{"compound": "orthorhombic ReFeB2", "space_group": "Amm2", "method": "PBEsol", "formation energy [eV per atom]": -0.31}
{"compound": "Fe4TiSi3", "space_group": "P4/mmm", "method": "r2SCAN", "formation energy [eV per atom]": -0.42}
{"compound": "Ir2InPb", "space_group": "P4/mmm", "method": "PBEsol", "formation energy [eV per atom]": 0.28}
{"compound": "Pd7Sb", "space_group": "Fm-3m", "method": "rev-vdW-DF2", "remark": "doubtful: it includes the strain energy of another functional's geometry", "formation energy [eV per atom]": -0.13}
{"compound": "tetragonal MoGeP", "space_group": "P4/nmm", "method": "LDA", "remark": "doubtful: it includes the strain energy of another functional's geometry", "formation energy [eV per atom]": -0.16}
{"compound": "trigonal HfNb2C2N", "space_group": "P3m1", "method": "HSE06", "remark": "doubtful: it includes the strain energy of another functional's geometry", "formation energy [eV per atom]": -1.03}
{"compound": "orthorhombic Pt2B", "space_group": "Pnnm", "method": "SG4", "formation energy [eV per atom]": -0.24}
{"compound": "trigonal HfMoS3Te", "space_group": "P3m1", "method": "vdW-DF2", "formation energy [eV per atom]": -1.04}
{"compound": "tetragonal MoNi2Al", "space_group": "P4/mmm", "method": "r²SCAN+rVV10", "remark": "doubtful: it includes the strain energy of another functional's geometry", "formation energy [eV per atom]": -0.31}
{"compound": "orthorhombic HfTi2SiO8", "space_group": "Cmm2", "method": "HSE06", "formation energy [eV per atom]": -3.10}
{"compound": "Zr2MoAu", "space_group": "Fm-3m", "method": "PBEsol", "formation energy [eV per atom]": -0.28}
{"compound": "tetragonal LaSnO", "space_group": "P4/nmm", "method": "MACE-MPA-0 (machine-learned potential)", "formation energy [eV per atom]": -2.31}